First-principles data

compound	symmetry	functional	peak figure of merit with holes at 600 K for the lattice scaled from 300 K
As1 In1 S1 Zn1	R3m, No. 160	derived from AMSET without the carriers' screening of phonons (r2SCAN's bands fitted to HSE06's, with spin-orbit coupling), and from the phonons' Boltzmann equation (r2SCAN+rVV10)	0.115
Al2 Si1 Te1	I-42d, No. 122	derived from AMSET without the carriers' screening of phonons (r2SCAN's bands fitted to HSE06's, with spin-orbit coupling), and from the phonons' Boltzmann equation (r2SCAN)	0.206
Cd2 S3 Zn1	Cc, No. 9	derived from AMSET without the carriers' screening of phonons (r2SCAN's bands fitted to HSE06's, with spin-orbit coupling), and from the phonons' Boltzmann equation (r2SCAN+rVV10)	0.232
stannite-type Cu2ZnSiTe4	-	derived from AMSET without the carriers' screening of phonons (r2SCAN's bands fitted to HSE06's, with spin-orbit coupling), and from the phonons' Boltzmann equation (r2SCAN)	0.371
Hg1 Mg3 Te4	P-43m, No. 215	derived from AMSET without the carriers' screening of phonons (r2SCAN's bands fitted to HSE06's, with spin-orbit coupling), and from the phonons' Boltzmann equation (r2SCAN+rVV10)	0.378
wurtzite-derived Mg2SbN3	-	derived from AMSET without the carriers' screening of phonons (r2SCAN's bands fitted to HSE06's, with spin-orbit coupling), and from the phonons' Boltzmann equation (r2SCAN)	0.0114
Ba1 P2 Si1	C2/c, No. 15	derived from AMSET without the carriers' screening of phonons (r2SCAN's bands fitted to HSE06's, with spin-orbit coupling), and from the phonons' Boltzmann equation (r2SCAN+rVV10)	0.389